Within DFT-r2SCAN, tetragonal Zr<sub>8</sub>In [I4/mmm] (face: (0 0 1)) is found to have a relative area of the {001} form in the equilibrium morphology of 12 %. tetragonal KPt<sub>4</sub>CdB<sub>2</sub> [I-42m] (face: (0 0 1)) was studied in DFT-r2SCAN (remark: with most of the surface rearranged), where its relative area of the {001} form in the equilibrium morphology equals 36 %. Within DFT-r2SCAN, tetragonal Ca<sub>4</sub>LaIr<sub>2</sub>ICl [I4/mcm] (face: (0 0 1)) is found to have a relative area of the {001} form in the equilibrium morphology of 42 %. tetragonal NaHg<sub>2</sub>AlTe<sub>4</sub> [I-42m] (face: (0 0 1)) was studied in r2SCAN+rVV10 (remark: with most of the surface rearranged), where its relative area of the {001} form in the equilibrium morphology equals 30 %. tetragonal SrCu<sub>2</sub>SiS<sub>4</sub> [I-42m] (face: (0 0 1)) was studied in r2SCAN+rVV10, where its relative area of the {001} form in the equilibrium morphology equals 25 %. Within r2SCAN+rVV10, tetragonal Ba<sub>4</sub>Nd<sub>4</sub>Cd<sub>4</sub>HF [I-4] (face: (0 0 1)) (remark: with most of the surface rearranged) is found to have a relative area of the {001} form in the equilibrium morphology of 37 %. tetragonal Ba<sub>2</sub>Nd<sub>2</sub>Cd<sub>2</sub>H [P-4m2] was studied in r2SCAN+rVV10, where its relative area of the {001} form in the equilibrium morphology equals 44 %. NdRuSi [P4/nmm] (face: (0 0 1)) was studied in r2SCAN+rVV10, where its relative area of the {001} form in the equilibrium morphology equals 47 %. tetragonal PrOsSi [I4<sub>1</sub>md] was studied in DFT-r2SCAN, where its relative area of the {001} form in the equilibrium morphology equals 1 %. Within DFT-r2SCAN, Ti4WC4 [I4/m] (face: (0 0 1)) is found to have a relative area of the {001} form in the equilibrium morphology of 34 %. Within DFT-r2SCAN, tetragonal Ir<sub>2</sub>AgP<sub>2</sub>Br [I4/mmm] (face: (0 0 1)) is found to have a relative area of the {001} form in the equilibrium morphology of 76 %. tetragonal MgZr [P4/nmm] (face: (0 0 1)) was studied in DFT-r2SCAN, where its relative area of the {001} form in the equilibrium morphology equals 31 %. Within r2SCAN+rVV10, tetragonal La<sub>2</sub>GeTe [P4<sub>2</sub>/mmc] (face: (0 0 1)) is found to have a relative area of the {001} form in the equilibrium morphology of 35 %. Within DFT-r2SCAN, tetragonal Pt<sub>5</sub>Hg<sub>2</sub>Al [P4/mmm] (face: (0 0 1)) (remark: with most of the surface rearranged) is found to have a relative area of the {001} form in the equilibrium morphology of 17 %.